Calculated properties

formula & space group & method & second-order elastic constant C13 [GPa] & second-order elastic constant C33 [GPa] & second-order elastic constant C44 [GPa] & Poisson's ratio (Hill) & longitudinal acoustic velocity (polycrystalline average) [km s⁻¹] & transverse sound velocity vt of the polycrystalline aggregate [km s⁻¹] \\
\hline
Zn2SiO4 & I-42m & GGA-PBEsol & 97.95 & 130.1 & 55.13 & 0.352 & 6.028 & 2.879 \\